DFT results

Crystal  Symmetry  System  Functional  Remark  Surface energy [J/m²]
(111)-oriented K3Nd(PO4)2 surface  No. 11  -  r2SCAN meta-GGA  -  0.62
(10-10)-oriented praseodymium indate surface  No. 185  -  r2SCAN meta-GGA  -  1.06
(01-1)-oriented Li15TlTa16O48 surface  No. 2  -  r2SCAN meta-GGA  perhaps lowered by a distortion  0.73
vysotskite (PdS)  P42/m  (111) surface  r2SCAN+rVV10  -  1.19
LaIr5  P6/mmm  (11-21) surface  r2SCAN meta-GGA  perhaps lowered by a distortion  1.82
(100)-oriented MgZn2Se2S surface  No. 36  -  r2SCAN+rVV10  -  0.50
(001)-oriented Sc2V2O7 surface  No. 12  -  r2SCAN+U+rVV10  perhaps lowered by a distortion  1.15
(103)-oriented ordered Mg0.5Cd0.5O surface  No. 122  -  r2SCAN meta-GGA  -  1.43
(20-1)-oriented AgHg2InSe4 surface  No. 8  -  r2SCAN meta-GGA  -  0.20
(111)-oriented CaBe2Ge2-type ThNi2P2 surface  -  no spin  r2SCAN meta-GGA  -  1.29
Ca3MoO6  R3  (2-1-16) surface  r2SCAN+rVV10  -  1.21
(10-2)-oriented ordered Mg0.8Zn0.2Se surface  No. 4  -  r2SCAN meta-GGA  -  0.48
(0001)-oriented Sb3Se4 surface  No. 166  -  r2SCAN+D4  -  0.13
(101)-oriented BiInTe3 surface  No. 11  -  r2SCAN+rVV10  -  0.08
(011)-oriented Mn11Sb8 surface  No. 31  -  r2SCAN meta-GGA  perhaps lowered by a distortion  0.59
(001)-oriented Ti4PdCu surface  No. 65  -  r2SCAN meta-GGA  -  2.11
(11-24)-oriented NdPdAs surface  No. 194  -  r2SCAN meta-GGA  -  1.08
(103)-oriented YZrRu2 surface  No. 123  -  r2SCAN+rVV10  -  2.37
(321)-oriented TiW7 surface  No. 229  -  r2SCAN meta-GGA  -  3.71
KAg2Te2  I4/mmm  (103) surface  r2SCAN+rVV10  -  0.35
(113)-oriented Ti2ZnGe3 surface  No. 38  -  r2SCAN meta-GGA  -  1.30
(11-20)-oriented Ta5W2 surface  No. 166  -  r2SCAN meta-GGA  -  2.82
(110)-oriented ZnBeO2 surface  No. 33  -  r2SCAN meta-GGA  -  1.31
(111)-oriented MgCr2Se4 surface  No. 227  -  r2SCAN meta-GGA  -  0.87